First-principles data

ωB97M-V without VV10//ωB97X-D3(BJ) run on gaseous GaMe2Et, name: ethyldimethylgallium finished: μ_tot = 0.10 D